Computed values

Ti6AlGa2N3 (C2/c) was studied in PET-OMat-S (machine-learned potential), where its formation energy from the elements equals -1.2 eV atom⁻¹.
AsCuOPd (P4/nmm) was studied in LDA+U, where its density of states within about 0.2 eV of the Fermi energy equals 0.533 states/eV per atom.
Within r2SCAN, Ag₂CrO₂ (P3̄m1) (spins up-up-down) (remark: doubtful) is found to have a relative energy (ferromagnetic start = 0) of 22.15 meV per Cr atom.
HfMoO₈TiZr (P222) (+1.6% uniaxial strain along [010]) was studied in MACE-MPA-0+D3(BJ) (machine-learned potential), where its E_strain equals 2.352 meV per atom and its σ (uniaxial, tension positive) equals 4.213 GPa.
half-Heusler GeIrNb (F4̄3m) was studied in LDA, where its incompressibility equals 217 GPa.
Within PET-OMat-S (machine-learned potential), CoMoSi (F4̄3m) is found to have a polycrystalline shear modulus in the Voigt-Reuss-Hill approximation of 66.33 GPa, a modulus of elasticity (Hill average) of 176.9 GPa, an energy per atom referenced to the Pnma structure of 296.7 meV per atom, a Poisson's ratio (Voigt–Reuss–Hill average) of 0.333, a longitudinal wave speed cL in a polycrystal of 6.101 km/s and a polycrystalline transverse sound velocity of 3.051 km/s.
ordered ZrS₀.₅Se₁.₅ (P1̄) (on the lattice of Sn2SSe3) was studied in HSE06+D3(BJ), where its theoretical energy gap equals 1.1 eV.
Within PET-OMat-S (machine-learned potential), AuMgY₂ (Fm3̄m) (-2% biaxial strain in the (111) plane) is found to have an atomic volume of 24 A^3/atom.
C₅H₃Cl₂HgI₂Bi (C2/c) was studied in LDA, where its direction-averaged hole mass mh (harmonic mean) equals 2.575 m₀.
Within MACE-MPA-0 (machine-learned potential), Zr3Fe2Cu (P4/mmm) is found to have an incompressibility of 119 GPa.
Within PBEsol+D3(BJ), GeRb₂Se₄Zn (P4/nbm) (remark: doubtful: it includes the strain energy of another functional's geometry) is found to have an energy per atom referenced to the I4̄2m atomic arrangement of 9.056 meV per atom.
Within HSE06, AuErZn₄ (F4̄3m) (remark: doubtful) is found to have an atomic volume of 17 A^3/atom.
Within optPBE-vdW, Fe₂Ge₂U (I4/mmm) is found to have a density of states within about 0.2 eV of the Fermi energy of 1.040 states/eV per atom, a near-EF spin polarization of 38.41 % and a maximum local spin moment of 1.583 Bohr magnetons.
NiTa₃ (Cmmm) (at 8 GPa) was studied in MGGAC, where its theoretical energy gap equals 0.0 eV.
Ni2CuSn (Fm-3m) (-1% biaxial strain in the (111) plane) was studied in PBEsol, where its density of states within about 0.2 eV of the Fermi energy equals 0.529 states/eV per atom, its mean magnitude of the group velocity on the Fermi surface equals 6.286 10⁵ m/s, its E_strain equals 2.676 meV per atom and its mean in-plane stress (negative in compression) equals -3.416 GPa.
Co₅NiPd₄ (P3m1) was studied in LDA, where its density of states within about 0.2 eV of the Fermi energy equals 1.011 states/eV per atom, its near-EF spin polarization equals -66.99 % and its maximum local spin moment equals 1.855 Bohr magnetons.
As₂Ba₃BiNa₃ (P6̄2m) (at 3 GPa) was studied in TPSSh, where its theoretical energy gap equals 1.3 eV.
LiNaO₂Zn (P3m1) (-1.2% uniaxial strain along [0001]) was studied in HSE06, where its atomic volume equals 11 A^3/atom.
Within DD-r²SCANH, AgCuAl2S4 (I-42m) is found to have a theoretical energy gap of 3.0 eV.
Within MEAM (force field), CoNi₇ (Fm3̄m) (-0.5% biaxial strain in the (001) plane) is found to have an atomic volume of 11 A^3/atom.
Within r²SCAN+SOC, NaCuI6 (P-1) is found to have a formation energy from the elements of -0.6 eV atom⁻¹.
Al₉NiRu₂Ti₄ (P4mm) was studied in BEEF-vdW, where its density of states within about 0.4 eV of the Fermi energy equals 0.723 states/eV per atom.
Cd₂O₈Zr₃ (C2/m) (+1.5% biaxial strain in the (010) plane) was studied in r2SCAN, where its E_strain equals 4.128 meV per atom and its mean in-plane stress (negative in compression) equals 3.279 GPa.
Within HSE06, CaO₄Ru (I4₁/amd) (-1% biaxial strain in the (001) plane) is found to have a theoretical energy gap of 2.4 eV.
Ag2HfSeO6 (Fm-3m) was studied in HSE06 (remark: doubtful), where its electron band mass equals 0.45 m₀.
NiRu₂ (Pnma) (on the lattice of Co2Ni) was studied in vdW-DF2, where its density of states within about 0.4 eV of the Fermi energy equals 0.953 states/eV per atom.
CaCo₃O₁₂V₄ (Im3̄) was studied in PBEsol, where its magnetization M equals 0.4 μ_B/atom.
Mn₃Nb₂Pt (P6₃/mmc) was studied in PBEsol, where its incompressibility equals 270 GPa.
ordered Sr₅N₂Se₀.₅S₁.₅ (P1) (-2% biaxial strain in the (010) plane) was studied in r²SCAN+D3(BJ), where its atomic volume equals 24 A^3/atom.
Ge₃MoNb₄ (I4/mcm) was studied in r²SCAN+SOC, where its density of states within about 0.4 eV of the Fermi energy equals 0.554 states/eV per atom.
TaAs2 (C2/m) (+1.5% shear strain between [010] and [001]) was studied in mBJ, where its reflectance (589 nm) equals 48.01 %, its real refractive index (589 nm) equals 4.792, its extinction coefficient at 589 nm equals 1.822, its real refractive index (193 nm) equals 1.737 and its extinction coefficient at 193 nm equals 2.788.
COTe (R3m) was studied in r²SCAN+D3(BJ), where its electron band mass equals 1.08 m₀.